DFT results

compound, symmetry, system, method, remark, result
delafossite PdCoO2, R-3m, "(11-20) surface, 8.4 Å film", DFT-LDA, -, density of states within about 0.2 eV of the Fermi energy 0.609 states/eV per atom; spin polarisation near the Fermi level -27.63 %; maximum spin magnetic moment on a single atom 1.386 μB
orthorhombic LaYbO₃ (100), Pnma, 9.0 Å film, r2SCAN meta-GGA, 4f levels left out, density of states within about 0.2 eV of the Fermi energy 1.722 states/eV per atom
Mo₂CoNiSi₂ (112̄0), R3m, 5.8 Å film, r2SCAN meta-GGA, -, density of states within about 0.2 eV of the Fermi energy 0.847 states/eV per atom
LuNiAl2, Cmcm, "(001) surface, 6.8 Å film", HSE06 hybrid DFT, -, density of states within about 0.2 eV of the Fermi energy 0.558 states/eV per atom
YFeB, P4/nmm, -, PBEsol+SOC, -, density of states within about 0.2 eV of the Fermi energy 0.997 states/eV per atom; maximum spin magnetic moment on a single atom 0.808 μB; maximum magnitude of the site-projected orbital moment 0.041 μB
Mg₅La₄Y (101), P4/mmm, 11.4 Å film, r2SCAN+SOC, -, density of states within about 0.2 eV of the Fermi energy 1.066 states/eV per atom
ZrAg₂, I4/mmm, -, DFT-LDA, -, density of states within about 0.2 eV of the Fermi energy 0.569 states/eV per atom; Fermi velocity averaged over the Fermi surface 2.470 10⁵ m/s
NbW₄Mo (112̄0), P3m1, 9.0 Å film, r2SCAN meta-GGA, doubtful, density of states within about 0.2 eV of the Fermi energy 0.609 states/eV per atom
Sc₄Pt₂Ag (0001), R3̄m, 7.4 Å film, EV93, -, density of states within about 0.2 eV of the Fermi energy 0.688 states/eV per atom
Co₂PdNi₂ (101̄1), R3̄m, 4.4 Å film, r2SCAN meta-GGA, -, density of states within about 0.2 eV of the Fermi energy 0.797 states/eV per atom; spin polarisation near the Fermi level -62.67 %; maximum spin magnetic moment on a single atom 2.097 μB
Pt₆Cu₅As (001), Immm, 17.6 Å film, r2SCAN meta-GGA, -, density of states within about 0.2 eV of the Fermi energy 0.439 states/eV per atom
ScZrZn₂ (110), Fm3̄m, 11.6 Å film, WC, -, density of states within about 0.2 eV of the Fermi energy 0.944 states/eV per atom
Nb₅Al₃ (101), I4/mcm, 4.5 Å film, HSE06 hybrid DFT, -, density of states within about 0.2 eV of the Fermi energy 0.472 states/eV per atom
Ta₂NbGa₂ (100), P4/mbm, 10.3 Å film, DFT-LDA, -, density of states within about 0.2 eV of the Fermi energy 0.710 states/eV per atom
InBP₂, P3m1, -, rMS-RPBEl, -, density of states within about 0.2 eV of the Fermi energy 0.094 states/eV per atom
RhPt₂Zn (112̄0), R3̄m, 9.6 Å film, DFT (PBEsol), -, density of states within about 0.2 eV of the Fermi energy 1.311 states/eV per atom; maximum spin magnetic moment on a single atom 0.000 μB